Simulation summary

| compound | case | functional | remark | surface stress along the cell's 3.77 Å edge (positive if tensile) [N/m] | surface stress perpendicular to the cell's 3.77 Å edge (positive if tensile) [N/m] | magnitude of the shear surface stress along the cell's 3.77 Å edge [N/m] |
|---|---|---|---|---|---|---|
| a free-standing (001) film of 3 cation layers cut from anatase (I41/amd) TiO2 | bare | r2SCAN+rVV10 | not checked against measurements | 2.91 | 2.94 | 0.08 |